{"formula": "GaN(0001), with three Cl for every four top Ga atoms", "case": "etch step *GaCl + *N + HF(g) + H2O(g) → *GaCl-F + *N-H + H2O(g), where F is shared with Ga and Ga (HF splitting its H-F bond over GaCl and N, with H2O as the proton's relay), at a site where one N atom starts bonded to Ga at 1.93, Ga at 1.94, Ga at 1.95, Ga at 1.98 Å, 1.05 nm² cell", "xc": "r²SCAN+rVV10", "remark": "other bonds change too; the polar slab has an unscreened field; the product isn't quite the equation's", "zero-point correction to the reaction energy (from the separated reactants to the separated products) [eV]": 0.11}
{"formula": "fluorinated α-Al₂O₃(0001) with 10.2 F/nm²", "case": "ligand transfer F* + Ga(CH3)3 → CH3* + GaF(CH3)2, which hands CH3 to a top Al atom (originally bonded to 2 O and 2 F), 1.37 nm² surface cell", "xc": "r²SCAN+rVV10", "remark": "the starting site has a lower form", "zero-point correction to the reaction energy (from the separated reactants to the separated products) [eV]": 0.00}
{"formula": "hydroxylated tetragonal SrTiO₃(001) with SrO termination (OH bridging two Sr: 3.3 nm⁻², lattice OH: 3.3 nm⁻²)", "case": "etch step *Sr + *OH + HF(g) + HF(g) → *Sr-F + HF(g) + H2O(g) (HF turning OH into H2O, with a second HF as the proton's relay, with its F going to Sr), 1.21 nm² surface cell", "xc": "r²SCAN+rVV10", "remark": "other bonds change too; the surface is metastable, as it has a lower form", "zero-point correction to the reaction energy (from the separated reactants to the separated products) [eV]": 0.01}
{"formula": "O-covered Ru(10-10) (1.1 O atoms per nm² on the terrace)", "case": "etch step *RuO2 + *O → RuO3(g) (the Ru is an adatom, and takes O from the terrace), 0.92 nm² surface cell", "xc": "r²SCAN+rVV10", "remark": "its electronic state is in doubt; r2SCAN+rVV10's magnetism here may be an artefact", "zero-point correction to the reaction energy (to the separated products) [eV]": -0.04}
{"formula": "(2×1) Si₀.₅Ge₀.₅(100) with one hydrogen atom chemisorbed on each atom of the surface dimers", "case": "etch step (*Ge)(*Si)(*SiH)GeH + H2O2(g) → (*Ge)(*SiH)GeH(OH) + *Si(OH) (H2O2 breaking the Ge-Si back bond), at the Ge initially bonded to H (1.54 Å), Si (2.40 Å), Si (2.46 Å) and Ge (2.44 Å), breaking its 2.40 Å bond, 1.22 nm² cell", "xc": "r²SCAN+rVV10", "remark": "one random arrangement of the alloy", "zero-point correction to the reaction energy (from the separated reactants to the product) [eV]": 0.05}
{"formula": "Ge(111), with one H on each top Ge atom", "case": "etch step (*Ge)GeI3 + I(g) → *Ge• + GeI4(g) (I• breaking the last Ge-Ge back bond), 1.25 nm² cell", "xc": "r²SCAN+rVV10", "remark": "its electronic state is in doubt; other bonds change too; without the halogen atom's spin-orbit coupling", "zero-point correction to the reaction energy (from the separated reactants to the separated products) [eV]": -0.01}
{"formula": "uncovered monoclinic HfO₂(-111)", "case": "reaction Zr(NMe2)4 → Zr(NMe2)3* + NMe2* (dissociative adsorption), 1.31 nm² surface cell", "xc": "r²SCAN+rVV10", "remark": "other bonds change too", "zero-point correction to the reaction energy (from the separated reactants to the product) [eV]": -0.02}
{"formula": "α-cristobalite SiO₂(101) with a single-silanol surface concentration of 4.9 × 10¹⁴ cm⁻²", "case": "reaction O-Ga(NMe2)2* + NH3 → O-Ga(NH2)(NMe2)* + HNMe2 (co-reactant's ligand exchange; following O-H* + Ga(NMe2)3 → O-Ga(NMe2)2* + HNMe2; the grafted Ga is bonded to one O and one OH of the surface), 1.63 nm² supercell", "xc": "r²SCAN+rVV10", "zero-point correction to the reaction energy (from the separated reactants to the separated products) [eV]": 0.04}
{"formula": "dimerized Si(100)-(2×1) with one terminal Si-H bond per dimer atom", "case": "etch step H(g) → H (on the site's neighbour Si), with the surface's Si-Si parted (the first reaction of H• near the Sn-Si back bond of (*Si)2(*SiH)SnH; Sn in place of the reacting Si atom), 1.18 nm² surface cell", "xc": "r²SCAN+rVV10", "zero-point correction to the reaction energy (from the separated reactants to the product) [eV]": 0.18}
{"formula": "hydroxylated wurtzite ZnO(0001), with 5.6 bridging OH per nm²", "case": "reaction O-H* + O-ZnCl* → (O)2Zn* + HCl (later ligand exchange; following O-H* + ZnCl2 → O-ZnCl* + HCl; the grafted Zn is bonded to one O and one OH of the surface), 1.08 nm² supercell", "xc": "r²SCAN+rVV10", "remark": "the polar slab has an unscreened field", "zero-point correction to the reaction energy (to the separated products) [eV]": -0.14}
{"formula": "(0001) face of beta-Si₃N₄ bearing 6.0 chlorine atoms and 6.0 NH groups per square nanometer", "case": "etch step (*N)2(*NH)SiCl + HF(g) + NH3(g) → (*N)2SiClF + *NH2 + NH3(g) (HF breaking the Si-N back bond (to *NH), with NH3 as the proton's relay), 1.50 nm² surface cell", "xc": "r²SCAN+rVV10", "remark": "other bonds change too; the path runs on past a lower adduct", "zero-point correction to the reaction energy (from the separated reactants to the separated products) [eV]": 0.13}
{"formula": "a-La₂O₃", "case": "reaction La-O + NH3 → La-NH2 + H-O of one molecule with one La-O bond, at one 3.6 Å bond picked for a low transition state and for a low product, with the attacked La bonded to 6 O, and the leaving O to 4 La at angles of 75°, 89°, 133° and 148° to the bond", "xc": "r²SCAN+rVV10", "remark": "a learned potential made the glass; other bonds change too; the molecule falls apart with no barrier; the attacked bond doesn't fully break; counted from a lower form of the glass", "zero-point correction to the reaction energy (from the free gas and the empty glass) [eV]": 0.08}
{"formula": "a-LaAlO₃", "case": "reaction La-O + HCl → La-Cl + H-O of one molecule with one La-O bond, one site picked for a low TS, d(La–O) = 2.5 Å, CN(attacked La) = 6 O, CN(leaving O) = 1 Al + 3 La, angles to the bond at O = 91°, 111°, 141°", "xc": "r²SCAN+rVV10", "remark": "a learned potential made the glass; other bonds change too; the molecule falls apart with no barrier", "zero-point correction to the reaction energy (from the free gas and the empty glass) [eV]": 0.16}
{"formula": "a-ZnSnO₃", "case": "reaction Zn-O + NH3 → Zn-NH2 + H-O of one molecule with one Zn-O bond, at one 1.92 Å bond chosen for a low-energy saddle point, where the Zn under attack has 4 O neighbours and the leaving O has 2 Zn and 1 Sn, its other bonds lying at 123° and 125° to this one", "xc": "r²SCAN+rVV10", "remark": "a learned potential made the glass; other bonds change too; the attacked bond doesn't fully break", "zero-point correction to the reaction energy (from the free gas and the empty glass) [eV]": 0.12}
{"formula": "HfF₄(100) surface", "case": "ligand transfer F* + SiBr4 → Br* + SiFBr3, which hands Br to a top Hf atom (originally bonded to 6 F), 1.52 nm² surface cell", "xc": "r²SCAN+rVV10", "remark": "the product has a lower form", "zero-point correction to the reaction energy (from the separated reactants to the separated products) [eV]": 0.02}
{"formula": "SiO2 on Si(110)", "case": "Si dangling bond (backed by three Si, a centre of the Pb family) near the interface, 0.9 Å into the Si from interface 1, total charge 0, reaction: Si• + NH3 → Si-NH2 + H", "xc": "r2SCAN", "remark": "one path at one site in one model; the bonds that change differ from those named; the released atom ends up bonded, not free; the products have a lower arrangement; only H's modes are counted; not checked against measurements", "zero-point correction to the reaction energy (with hydrogen) [eV]": -0.115, "zero-point correction to the reaction energy (with deuterium) [eV]": -0.081}